We ran HSE on LiInUCl₆ in P3̄1c, #163 and found that its largest absolute integrated magnetization in any U atomic sphere is 1.88 μB. We ran HSE on FeW(PO₄)₂ in P2₁/m, #11 and found that its largest absolute integrated magnetization in any Fe atomic sphere is 3.37 μB and its largest absolute integrated magnetization in any W atomic sphere is 0.94 μB.